Simulation summary

With DD-r2SCANH with spin-orbit coupling, we obtain for Y2Ge3O9 (P63/m) a calculated band gap of 7.05 eV.
With HSE06, we obtain for orthorhombic CsTbZnSe3 (cesium terbium zinc selenide) (Cmcm) (remark: 4f levels left out) a calculated least direct gap of 3.07 eV and a calculated band gap with spin-orbit coupling of 2.89 eV.
With r2SCAN, we obtain for the (11-21) facet of MgZn2-type ZrTc2 a surface energy of 2.75 J/m2.
Calculations on monoclinic ZrSeS2 (P2_1/m) with HSE06+D3 yield a formation energy of -1.34 eV/atom.
Calculations on the (331) surface of Hf6Rh7Al16 (Fm-3m) with r2SCAN yield a surface energy of 2.03 J/m2.
With G0W0@r2SCAN (with r2SCAN's spin-orbit coupling added), we obtain for rhombohedral Ge3As2Te6 (R-3m) a calculated least direct gap by G0W0 with spin-orbit coupling of 0.37 eV and a calculated excess of the least direct gap over the band gap by G0W0 with spin-orbit coupling of 0.03 eV.
With r2SCAN, we obtain for the (010) facet of orthorhombic V2Cr3Si3 (vanadium chromium silicide) (Ibam) a work function of 3.95 eV.
Calculations on monoclinic Li3TaO4 (lithium tantalum oxide) (P2/c) with r2SCAN+rVV10 yield a bulk modulus of 105 GPa.
With optB86b-vdW, we obtain for β-GaS a density of 3.86 g/cm³ and an energy above competing phases of -89 meV/atom. In experiments on it, the density is 3.75 g/cm³ (hexagonal).
Calculations on the (0001) surface of 1T-VSe2 (P-3m1) with r2SCAN yield an adsorption energy of H by r2SCAN of 0.17 eV.
With r2SCAN, we obtain for orthorhombic intermetallic LuPt (Pnma) a formation energy of -1.38 eV/atom. In experiments on it, the formation enthalpy is -236.8 kJ/mol (298 K, high temperature calorimetry).
Calculations on tetragonal Er4Sb3Se (I4/mmm) with RPBE yield an adsorption energy of H by RPBE of 0.46 eV.
Calculations on the (0001) facet of rhombohedral TlTbTe2 (thallium terbium telluride) (R-3m) with the study of adsorption in HSE06 (starting from r2SCAN+rVV10's structures) yield an adsorption energy of CO by HSE06 of -0.06 eV.
Calculations on rhombohedral Ni(ClO4)2 (R-3) with r2SCAN+U (remark: the magnetic order is undecided) yield a largest atomic moment of 1.74 μB, a magnetisation of 0.16 T and a lead of parallel spins over the best other order of 0.0 meV per magnetic atom.
With G0W0@r2SCAN, we obtain for double perovskite NaCa2IO6 a calculated band gap by G0W0 of 5.95 eV.
With r2SCAN+rVV10, we obtain for monoclinic Ir2S7 (iridium sulfide) (P2_1/m) a magnetic moment of 0.00 μB/atom.
With r2SCAN+U, we obtain for triclinic Sr8Y3Cu8MnNb4O32 (P1) a bulk modulus of 133 GPa.
With r2SCAN+rVV10, we obtain for triclinic Sr3Ge2B6O16 (P-1) a magnetic moment of 0.00 μB/atom.
Calculations on trigonal ScTa4C4 (scandium tantalum carbide) (P-3m1) with r2SCAN yield a density of 12.30 g/cm³, an energy above competing phases of 0 meV/atom, a cohesive energy of 8.15 eV/atom and a states at Fermi level of 0.25 per eV per atom.
Calculations on the (0001) facet of rhombohedral BaGdO2 (barium gadolinium oxide) (R-3m) with r2SCAN+rVV10 yield a surface energy of 0.62 J/m2.
With r2SCAN, we obtain for the (001) surface of RbAlTi3O8 (Cm) (remark: may be polar) a surface energy of 1.03 J/m2.
Calculations on orthorhombic CaNi5Si3 (calcium nickel silicide) (Cmcm) with r2SCAN yield a shear modulus of 65 GPa and a Young's modulus of 171 GPa.
Calculations on orthorhombic intermetallic La3PtSn3 (Pmmn) with r2SCAN yield a volume of 29.8 Å³/atom.
With r2SCAN, we obtain for orthorhombic Ba2YGaTe5 (barium yttrium gallium telluride) (Cmc2_1) a change of the gap with temperature near 300 K at a fixed lattice, with r2SCAN's phonons of -0.445 meV/K.
With r2SCAN+rVV10, we obtain for the (101) facet of tetragonal Tm2PbTe (thulium lead telluride) (I4_1/amd) a surface energy of 0.95 J/m2.
Calculations on NaBiSe2 (R-3m) with r2SCAN yield an energy of the cheapest swap of two unlike atoms of 0.66 eV.
With r2SCAN+rVV10, we obtain for a neutral Ag vacancy in AgCd2GaTe4 (I-42m) (Ag-rich) a formation energy of 0.67 eV.
With r2SCAN+rVV10, we obtain for monoclinic Sr3Sn2Se7 (strontium tin selenide) (P2_1/c) a formation energy of -1.38 eV/atom.
Calculations on monoclinic VIn17Al18P36 (vanadium indium aluminum phosphide) (Pm) with PBEsol yield a density of 3.68 g/cm³ and an energy above competing phases of 44 meV/atom.
Calculations on the (001) facet of tetragonal intermetallic UPd5Al2 (I4/mmm) with r2SCAN yield a surface energy of 1.64 J/m2.
Calculations on the (001) surface of Nb5Os (Cmmm) with r2SCAN (remark: on the Nb side of (001), with the saddle 1.70 eV below the gas) yield a barrier to splitting gaseous N2 in r2SCAN of 0.00 eV.
With r2SCAN, we obtain for monoclinic TcAg8Ge7Si8P24 (Cm) a formation energy of -0.09 eV/atom.